compound	symmetry	theory	formation energy [eV per atom]
Cr2Fe3Ni4	C2/m	SevenNet-l3i5 (machine-learned potential)	0.0